{"formula": "elementary step CHCHCHCO* + O* → CCHCHCO* + OH* on Rh(111)", "xc": "rev-vdW-DF2", "C-H distance in the transition state (breaking bond) [Å]": 1.42, "H-O distance in the transition state (forming bond) [Å]": 1.30, "magnitude of the transition state's imaginary frequency (rigid slab) [cm-1]": 1707, "net Bader charge on the adsorbate in the transition state [e]": -1.25, "zero-point correction to the forward barrier [eV]": -0.14}
{"formula": "reaction Ru(EtCp)2* → Ru(cyclo[C(CHCH3)CHCHCHCH])(EtCp)* + H* on Ru(0001) precovered with 5.0 O per nm²", "case": "surface cell area 1.59 nm²", "xc": "rev-vdW-DF2", "remark": "the barrier may be too high, as the path starts above the reactants' lowest state", "C-H distance in the transition state (breaking bond) [Å]": 1.50, "magnitude of the transition state's imaginary frequency (rigid slab) [cm-1]": 869, "net Bader charge on the adsorbate in the transition state [e]": 0.07, "zero-point correction to the forward barrier [eV]": -0.14}
{"formula": "elementary step CH2CC* + * → CHCC* + H* on Co(0001)", "xc": "rev-vdW-DF2", "C-H distance in the transition state (breaking bond) [Å]": 1.62, "magnitude of the transition state's imaginary frequency (rigid slab) [cm-1]": 900, "net Bader charge on the adsorbate in the transition state [e]": -0.99, "zero-point correction to the forward barrier [eV]": -0.15}
{"formula": "elementary step CH3CCHC(CH2)O* + * → CH2CCHC(CH2)O* + H* on Mo(110)", "xc": "rev-vdW-DF2", "C-H distance in the transition state (breaking bond) [Å]": 1.61, "magnitude of the transition state's imaginary frequency (rigid slab) [cm-1]": 965, "net Bader charge on the adsorbate in the transition state [e]": -1.90, "zero-point correction to the forward barrier [eV]": -0.15}
{"formula": "the reaction cyclo[C(CH)CHCHCHCH]* + O* → cyclo[C(C)CHCHCHCH]* + OH* on Ir(111)", "xc": "rev-vdW-DF2", "C-H distance in the transition state (breaking bond) [Å]": 1.40, "H-O distance in the transition state (forming bond) [Å]": 1.24, "magnitude of the transition state's imaginary frequency (rigid slab) [cm-1]": 1579, "net Bader charge on the adsorbate in the transition state [e]": -0.94, "zero-point correction to the forward barrier [eV]": -0.15}
{"formula": "the reaction CH3CH(CH3)NCCH3* → CH3CH(CH3)NCCH2* + H* on Al/Ni-terminated NiAl(110)", "xc": "rev-vdW-DF2", "C-H distance in the transition state (breaking bond) [Å]": 1.44, "magnitude of the transition state's imaginary frequency (rigid slab) [cm-1]": 835, "net Bader charge on the adsorbate in the transition state [e]": -1.44, "zero-point correction to the forward barrier [eV]": -0.15}
{"formula": "*CH3CCHCCH2 → *CH2CCHCCH2 + *H on the Ni/Si-terminated NiSi(111) facet", "xc": "rev-vdW-DF2", "C-H distance in the transition state (breaking bond) [Å]": 1.62, "magnitude of the transition state's imaginary frequency (rigid slab) [cm-1]": 920, "net Bader charge on the adsorbate in the transition state [e]": -2.44, "zero-point correction to the forward barrier [eV]": -0.16}
{"formula": "the reaction Ti(C2H5)I3* → Ti(C2H4)I3* + H* on Al-terminated Al3Ti(110)", "xc": "rev-vdW-DF2", "remark": "further bonds break past the saddle", "C-H distance in the transition state (breaking bond) [Å]": 1.63, "magnitude of the transition state's imaginary frequency (rigid slab) [cm-1]": 383, "net Bader charge on the adsorbate in the transition state [e]": -1.37, "zero-point correction to the forward barrier [eV]": -0.13}
{"formula": "the reaction (Cp)* + O* → cyclo[CCHCHCHCH]* + OH* on Ni(111)", "xc": "rev-vdW-DF2", "C-H distance in the transition state (breaking bond) [Å]": 1.52, "H-O distance in the transition state (forming bond) [Å]": 1.18, "magnitude of the transition state's imaginary frequency (rigid slab) [cm-1]": 1315, "net Bader charge on the adsorbate in the transition state [e]": -1.10, "zero-point correction to the forward barrier [eV]": -0.16}
{"formula": "reaction Co(iPr-dad)* → Co(CH3CH(CH3)NCHCHNC(CH3)CH3)* + H* on Al/Co-terminated CoAl(110)", "case": "iPr-dad: 1,4-diisopropyl-1,4-diazabutadiene", "xc": "rev-vdW-DF2", "C-H distance in the transition state (breaking bond) [Å]": 1.57, "magnitude of the transition state's imaginary frequency (rigid slab) [cm-1]": 470, "net Bader charge on the adsorbate in the transition state [e]": -1.10, "zero-point correction to the forward barrier [eV]": -0.10}
{"formula": "reaction chd* → cyclo[CH2CHCHCHCHCH]* + H* on Al-terminated RuAl(100)", "case": "chd: 1,3-cyclohexadiene", "xc": "rev-vdW-DF2", "remark": "the program warned about an electronic state", "C-H distance in the transition state (breaking bond) [Å]": 1.85, "magnitude of the transition state's imaginary frequency (rigid slab) [cm-1]": 390, "net Bader charge on the adsorbate in the transition state [e]": -1.59, "zero-point correction to the forward barrier [eV]": -0.14}
{"formula": "CH3CHCHC(a) → CH2CHCHC(a) + H(a) on the (110) face of CsCl-prototype RuSi terminated by both Ru and Si", "xc": "rev-vdW-DF2", "C-H distance in the transition state (breaking bond) [Å]": 1.60, "magnitude of the transition state's imaginary frequency (rigid slab) [cm-1]": 686, "net Bader charge on the adsorbate in the transition state [e]": -1.05, "zero-point correction to the forward barrier [eV]": -0.20}
{"formula": "dissociation of adsorbed CH2CHC into CHCHC* and H* on Si-terminated t-MoSi2(112) (tetragonal)", "xc": "rev-vdW-DF2", "C-H distance in the transition state (breaking bond) [Å]": 1.47, "magnitude of the transition state's imaginary frequency (rigid slab) [cm-1]": 1146, "net Bader charge on the adsorbate in the transition state [e]": -2.21, "zero-point correction to the forward barrier [eV]": -0.20}